formula, system, theory, remark, optical permittivity perpendicular to c, optical permittivity along c
wurtzite Al0.67Sc0.33N with Hf on 8.33% of the cation sites and C on 8.33% of the anion sites, "stress-free, one quasi-random Al28Sc16Hf4C4N44 cell", DFT (r2SCAN), the same calculation in r2SCAN+rVV10 missed its lab check, 5.47, 5.93